DFT results

## fluorite calcium fluoride, La_Ca center, in its lowest form at each charge
HSE06 results
remark: not checked against measurements
(+/0) level relative to the valence band maximum: 8.59 eV
∂(ε(+1/0) − E_VBM)/∂P: 18 meV/GPa
shift per unit pressure of the (+1/0) trap depth measured from the conduction band edge, EC − ET: 58 meV/GPa

## O(2×2)/Ru(0001) surface with hcp-site O at 1/4 ML coverage, N atom (bonded to H and 2 C, and to Ru of the surface) of intact adsorbed HNMe2, coverage 0.99 per nm²
r²SCAN ΔSCF on r²SCAN+rVV10 geometries results
remark: its lab check passed, but had no case like this
binding energy of the N 1s photoemission line (zero at the Fermi level, calibrated using one measured line): 399.75 eV

## initially bare α-quartz SiO2(0001), closed by siloxane bridges, after adsorbing 7.0 HCl per nm², removal of one surface atom as SiCl4(g), 1.44 nm² cell
RPBE//r²SCAN+rVV10 results
remark: not checked against measurements; a rebuilt layer, which a real surface needn't reach; an upper bound
energy cost of removal at the easiest site found, with any ligands abstracted from the surface: 1.64 eV

## cobalt monosilicide [P213], suspended (100)-oriented film, 1.1 nm in thickness,, 20 atomic layers, both faces Co/Si-terminated and cut 1.32 Å above the next Co/Si layer, 300 K, current along the more conductive in-plane <100> axis
r²SCAN results
remark: not checked against measurements; magnetic here, unlike the bulk, perhaps spuriously; functionals differ widely on its moments
G_ball/W (ΔEF = -0.2 eV): 3.56 G₀/nm
G_ball/W (ΔEF = -0.1 eV): 3.04 G₀/nm
G_ball/W (ΔEF = +0.1 eV): 2.72 G₀/nm
G_ball/W (ΔEF = +0.2 eV): 2.40 G₀/nm

## gas-phase reaction Hf(NMe2)3(OiPr) → Hf(NMe2)3 + OiPr
a collision-limit estimate on CCSD(T)//PBE0-D3(BJ) results
remark: not checked against measurements
common logarithm of an upper bound on the high-pressure-limit rate constant in s⁻¹ at 200 °C: -38.9
common logarithm of an upper bound on the high-pressure-limit rate constant in s⁻¹ at 300 °C: -28.7
common logarithm of an upper bound on the high-pressure-limit rate constant in s⁻¹ at 400 °C: -21.5

## (100) face of bare copper, ordered monolayer of the amine C8H19N (R-NH2 → RNH2*, R = octyl), 3.94 molecules per nm², 1 per cell
rev-vdW-DF2 results
remark: this kind of calculation missed its lab check; such changes were mostly too negative
ΔΦ: -2.38 eV

## gas-phase dissociative electron attachment e⁻ + MgCp(NCO) → MgCp⁻ + NCO
ωB97M-V//ωB97X-D3(BJ) results
remark: not checked against measurements
0 K thermochemical limit for the reaction: 3.88 eV

## amorphous In-Ga-Zn oxide (In:Ga:Zn = 4:2:3), In atom (neighbours O at 2.16, 2.17, 2.20, 2.25 and 2.26 Å; H at 1.86 Å; nearest metal In at 3.16 Å; 1.86 Å from the defect) at interstitial H (charge -1; as H on metal; nearest metals In at 1.9 Å, In at 2.1 Å, In at 3.0 Å, Zn at 3.3 Å and Ga at 3.6 Å)
r²SCAN results
remark: not checked against measurements; a learned potential made the glass; usually not the lowest form at this charge; without the cell's charged background, about 0.2 eV higher per unit of positive charge; with the core hole its sign may differ
initial-state ΔBE(In 1s) vs. the In mean in the defect-free film: -0.32 eV
In 1s binding energy shift without final-state effects, relative to the same atom in the absence of the defect: -0.32 eV

## bare platinum(111), full inhibitor layer of butanethiol (bound by BuSH → C4H9S* + ½ H2), 1.67 nm² cell, 5.4 molecules per nm²
r²SCAN+rVV10 results
maximum pinhole diameter after loss of the most weakly bound molecule: 1.5 Å
van der Waals surface coverage: 0.99
largest opening diameter: 0.5 Å
mean molecular height above the surface, measured to the topmost atom: 7.5 Å

## Σ7 (321)[-111] symmetric tilt grain boundary in fcc Au, pulled along its normal at 0 K with the lateral lattice held, 44-site bicrystal 5.1 Å across at its narrowest with boundaries 12 Å apart, 450 eV cutoff, strain counted from the clean bicrystal's length, tension positive
PBEsol results
remark: not fully relaxed
normal traction at 17.25% strain: 9.9 GPa
normal traction at 18% strain: 10.2 GPa

## amorphous In-Zn oxide (In:Zn = 1:3), O atom (bonded to 4 Zn; 2.55 Å from the defect) at an O vacancy (charge 0; the missing O was bonded to 1 In and 3 Zn; nearest metals Zn at 1.6 Å, Zn at 1.8 Å, In at 1.9 Å, Zn at 3.1 Å and Zn at 3.2 Å)
LAK on r²SCAN geometries results
remark: such values missed their lab check; a learned potential made the glass; it may ionize in a larger cell
¹⁷O C_Q: 3.27 MHz

## short-circuited Mo(110)/Hf0.5Zr0.5O2(001)/Mo(110) capacitor with a polar Pca2_1 film, 8 cation planes thick, ordered alloy, bcc Mo strained to fit the film, abrupt single-domain model, polarization counted from cubic fluorite, with W in place of all the outermost cations and 1 O added for each outermost cation at its top interface, polarized away from the top interface
r²SCAN+rVV10 results
remark: not checked against measurements; the film became distorted at an interface
change in electron barrier height at the top interface relative to the stoichiometric interface: 0.61 eV

## InGaZnO4 [P2/m], Mn on Ga's site, with its cations ordered, in its lowest form at each charge
DD-r²SCAN results
remark: not checked against measurements
relaxation volume (charge state +1, electron reservoir at the VBM): 0.6 Å3
relaxation volume at charge +1, Fermi level at the bottom of the conduction band: 4.3 Å3

## amorphous In-Ga-Zn-O (In:Ga:Zn = 2:2:1), In atom (bonded to 5 O; 3.03 Å from the defect) at interstitial H (charge -1; as a hydroxyl; nearest metals Zn at 2.4 Å, Ga at 2.5 Å, In at 2.5 Å, In at 3.0 Å and Ga at 3.2 Å)
LAK on r²SCAN geometries results
remark: such values missed their lab check, which had only other elements; a learned potential made the glass; it may ionize in a larger cell; metals trap two of the electrons, and in HSE06 such forms are almost never as stable as charge +1; the sign means little, as η is near 1
C_Q(¹¹⁵In): 116 MHz

## gas-phase reaction WCp2H2 → WCpH2 + Cp
ωB97M-V//PBE0-D3(BJ) results
remark: not checked against measurements; unsure, as CCSD(T) disagrees; a ground state's spin is unsure
bond strength as the dissociation enthalpy at T = 298 K: 517.7 kJ mol⁻¹
ΔG (298 K, 1 bar): 444 kJ mol⁻¹
ΔG (500 K, 1 bar): 395 kJ mol⁻¹
ΔG (700 K, 1 bar): 346 kJ mol⁻¹

## wet-etch reaction in which aqueous OH⁻ breaks the Si-Si bond of silicon modeled as a SiH2(SiH3)-SiH3 cluster, 3 further explicit waters, etchant at 1 mol/L, associative path
r²SCAN-D4/SMD//B3LYP-D4 results
remark: this method missed its lab check
Gibbs free energy of association of the separated reactants into the reactant complex at 25 °C: 31.3 kJ mol⁻¹
activation free energy from the separated reactants to the first transition state (Si–O bond formation) at 25 °C: 48.3 kJ mol⁻¹
Gibbs free energy of the first intermediate (adduct) relative to the separated reactants at 25 °C: 37.5 kJ mol⁻¹
ΔG_TS2 (Si-Si breaking, T = 25 °C, relative to the free reactants): 56.4 kJ mol⁻¹
relative free energy of the bond-cleaved second intermediate bearing a new group on its center (25 °C, sum of isolated reactants set to zero): 39.7 kJ mol⁻¹
relative Gibbs energy of the post-reaction complex (25 °C, separated reactants as zero): -57.6 kJ mol⁻¹

## zinc blende gallium(III) arsenide, Cu_Ga-H_i complex, in its lowest form at each charge
r²SCAN results
algebraically smallest eigenvalue of Pij, the elastic dipole tensor, in the 0 charge state (positive if the crystal expands): -1.9 eV
P2 (q = 0), elastic dipole tensor eigenvalue with P1 ≤ P2 ≤ P3 (positive for expansion): 4.1 eV
maximum eigenvalue of the elastic dipole tensor Pij for q = 0 (positive = expansive): 4.7 eV

## WAl12 [Im-3], r2SCAN structure
PBEsol + Boltzmann transport with a constant mean free path results
remark: not checked against measurements
orbital contribution to the transverse MR ratio (3-axis avg., B·λ = 100 T·nm): 4.6 %
orbital contribution to the transverse MR ratio (3-axis avg., B·λ = 1000 T·nm): 110 %
orbital contribution to the longitudinal magnetoresistance at Bλ = 100 T nm, averaged over x, y and z: 2.7 %
orbital contribution to the longitudinal magnetoresistance at Bλ = 1000 T nm, averaged over x, y and z: 42 %

## regular Al-O bond near the a-Al2O3/a-InGaZn4O7 interface, 2.9 Å into the amorphous Al2O3 from interface 1, total charge 0, reaction: Al-O + H2 → Al-H + H-O
RPBE results
remark: one path at one site in one model; not checked against measurements
ETS relative to neutral site + H2(g): 1.82 eV
final-state energy, EFS, with the bare neutral site and H2 in the gas phase as the energy zero: 1.68 eV

## a stack of MoS2, WS2 and WS2 (bottom to top) in AbA BcB CaC stacking, sites lettered from the bottom, anions in capitals, strained to a common lattice
optB86b-vdW results
remark: not checked against measurements
valence-band maximum (VBM) vs. vacuum above the slab: -5.467 eV
conduction band minimum relative to the top vacuum level: -4.457 eV

## F on O's site in amorphous Ga-Zn oxide (Ga:Zn = 1:5), at an O site originally bonded to Ga at 1.80 Å, Ga at 1.82 Å, Zn at 1.96 Å
HSE06 results
remark: a learned potential made the glass; not checked against measurements; one site in one model; a lower form of another sort isn't counted
V_O filling energy per ½F2 (charge 0 vacant, +1 occupied, εF at the CBM, negative if energy is released): -3.27 eV
V_O filling energy per ½F2 (charge +2 vacant, +1 occupied, εF at the CBM, negative if energy is released): -4.90 eV

## hexagonal La2O3 [P-3m1], Cu on La's site, in its lowest form at each charge
HSE06 results
remark: not checked against measurements
(-/2-) level relative to the valence band maximum: 2.52 eV
∂(ε(-1/-2) − E_VBM)/∂P: 66 meV/GPa
shift per unit pressure of the (-1/-2) trap depth measured from the conduction band edge, EC − ET: -60 meV/GPa

## Si(OSiH3)2(OH)–OSiH3 + H3O⁺(aq) (Si–O acid hydrolysis, SiO2 cluster model), 3 further explicit waters, etchant at 1 mol/L, associative path
ωB97M-V/SMD//B3LYP-D4 results
remark: this method missed its lab check; probably too high, as the hydronium must stay beside the bond
reactant complex (RC) electronic energy relative to infinitely separated reactants: -36.9 kJ mol⁻¹
electronic energy of the first transition state (Si-O bond formation) relative to the separated reactants: 8.5 kJ mol⁻¹
electronic energy of adduct IM1 with respect to the separated reactants: 4.0 kJ mol⁻¹
second-step (H transfer) transition-state electronic energy relative to the reactants at infinite separation: 14.7 kJ mol⁻¹
ΔE‡_elec (separated reactants → TS3, Si–O bond rupture with H transfer): 20.9 kJ mol⁻¹
product complex (PC) electronic energy relative to infinitely separated reactants: -20.9 kJ mol⁻¹

## gas-phase dissociative ionization e⁻ + GaCl(NMe2)2 → Ga(NMe2)2 + Cl⁺ + 2 e⁻
PBE0-D3(BJ)//ωB97X-D3(BJ) results
remark: not checked against measurements
0 K thermochemical limit for the reaction: 17.46 eV